First-principles data

[GGA-PBEsol] ordered Hf0.5Zr0.5SiO4 (No. 119): unit cell dimension a = 6.599 Å, c lattice constant = 5.972 Å, ρ = 5.796 g/cm³, mean nearest-neighbour (NN) spacing = 1.712 Å
[r²SCAN] V12AlSn3 (Pmmm), +2.25% biaxial strain in the (100) plane: unit cell dimension a = 4.797 Å, unit-cell parameter b = 5.046 Å, c lattice constant = 9.943 Å, ρ = 6.860 g/cm³, mean nearest-neighbour (NN) spacing = 2.453 Å, minimum first-shell coordination distance d_min of Al = 2.671 Å
[GGA-PBE] Hf-Nb compound Hf2Nb (No. 164): average DOS within approximately ±0.2 eV of the Fermi level = 0.972 states/eV per atom
[GGA-PBEsol] Ag12Sn3Sb (silver tin antimonide) (No. 25): V/N = 18.3 Å3/atom